A substitutional Tc impurity (TcSi) in diamond cubic Si (charge 0, spin 1/2, about D2d symmetry, nucleus: Si with 3 Si at 2.36 Å and 1 Tc at 2.37 Å, 2.37 Å from the atom with the most spin, mean of 4 alike) was studied in r2SCAN on HSE06 geometries (remark: the isotropic part lacks core polarization), where its isotropic ²⁹Si hyperfine coupling a equals 33.7 MHz and its axial ²⁹Si hyperfine coupling b (A∥ = a + 2b) equals 1.33 MHz.